| formula | symmetry | theory | result |
|---|---|---|---|
| Ca2NiIrO6 | C2/m | r2SCAN | average spin moment ms per Ni site including the moments it induces 1.84 Bohr magnetons; average spin moment ms per Ir site including the moments it induces 2.7 Bohr magnetons |
| Cu2Fe2O5Se2Sr3 | I4/mmm, #139 | r2SCAN | average spin moment ms per Fe site including the moments it induces 4.7 Bohr magnetons |
| Br6Na3V | C2, #5 | r2SCAN+U+rVV10 | average spin moment ms per V site including the moments it induces 2 Bohr magnetons |
| Cl2Gd2O7Ta2 | C2/m, #12 | r2SCAN | average spin moment ms per Gd site including the moments it induces 7 Bohr magnetons |